MN15 predicts that orthorhombic Bi2LaLuO2S4 (Imma) (remark: doubtful: it includes the strain energy of another functional's geometry) has an energy of mixing from LuOBiS2 and LaOBiS2 in the P4/nmm structure of 3.762 meV/atom. HSE06+D3(BJ) predicts that tetragonal Bi4LaLu3O4S8 (I4mm) (remark: doubtful: it includes the strain energy of another functional's geometry) has an energy of mixing from LuOBiS2 and LaOBiS2 in the P4/nmm structure of 7.717 meV/atom. HSE06+D3(BJ) predicts that tetragonal Bi4La3LuO4S8 (I4mm) (remark: doubtful: it includes the strain energy of another functional's geometry) has an energy of mixing from LuOBiS2 and LaOBiS2 in the P4/nmm structure of 5.783 meV/atom.